Q: What does MACE-MPA-0 (machine-learned potential) give for the (0001) surface of La2Pd6P (#166) (5.7 Å film)?
A: The E_surf is 0.99 J/m2.

Q: What does r2SCAN give for lead replacing indium (PbIn) (4-fold site) in Sr2Zn4In3Ge (#21) (1 in 9)?
A: The electronic density of states near the Fermi level (within about 0.4 eV) is 0.352 states/eV per atom.